Computed values

aluminum orthoarsenate (AlAsO4) (Cmcm) by v2-sregTM -> calculated band gap 3.36 eV
La4Sc2O9 (P3m1) by r2SCANh -> calculated band gap 4.40 eV
Cu2SiS3 (Cmc21), +1.5% biaxial strain in the (010) plane by HSE06 -> calculated band gap 2.34 eV; vs lab value: unstrained Cu2SiS3 (phase not stated): band gap = 2.56 eV
Li2ClBr (R-3m) by PBEsol+D3(BJ) -> calculated band gap 5.19 eV
MnPd5 (Cmmm) by v2-sregTM -> calculated band gap 0.00 eV
RuCu (Pmma) by r2SCAN+rVV10 -> calculated band gap 0.00 eV
CsBaBr3 (I4/mcm) by optB88-vdW -> calculated band gap 4.11 eV
B5P2As2Sb (R3m) by HSE06 -> calculated band gap 1.00 eV